Computed values

| Formula | Space group | System | Method | Remark | Specific surface energy [J/m²] | measured |
|---|---|---|---|---|---|---|
| B2 ScAg | - | (110) surface plane, film 12.2 angstroms in thickness | PET-OMat-S (machine-learned potential) | - | 1.03 | - |
| PtPdGeSi | P21/m | (010) surface plane, film 3.6 angstroms in thickness | LDA | doubtful: it includes the strain energy of another functional's geometry | 1.47 | - |
| Cs2TlFeF6 | Fm-3m | (110) surface, 9.9 Å film | MACE-MPA-0 (machine-learned potential) | - | 0.28 | - |
| rock-salt KF | - | (110) surface plane, film 20.6 angstroms in thickness | PBE | doubtful: it includes the strain energy of another functional's geometry | 0.40 | - |
| CoNiGeSi | Pmm2 | (110) surface, 8.9 Å film | r2SCAN | doubtful: it includes the strain energy of another functional's geometry | 1.10 | - |
| Fe4Co | R-3m | (0001) surface, 4.1 Å film | SevenNet-l3i5 (machine-learned potential) | doubtful | 2.12 | - |
| BaSrNF | R3m | (11-20) surface plane, film 3.8 angstroms in thickness | PBE+D4 | doubtful: it includes the strain energy of another functional's geometry | 0.57 | - |
| cubic GaAs | - | (110) surface plane, film 16.3 angstroms in thickness | r2SCAN | doubtful: it includes the strain energy of another functional's geometry | 0.72 | surface energy 0.86 J/m² (zinc-blende, (110) face) |
| IrPt | R-3m | (10-10) surface plane, film 4.7 angstroms in thickness | LDA | - | 2.52 | - |
| ThSi2-type BaGe2 | - | (110) surface plane, film 6.7 angstroms in thickness | PBEsol | - | 0.59 | - |
| rutile MgF2 | P42/mnm | (110) surface plane, film 9.8 angstroms in thickness | r²SCAN+D4 | - | 0.88 | - |
| AgCd | Pm-3m | (110) surface, 7.0 Å film | PBEsol | - | 0.86 | - |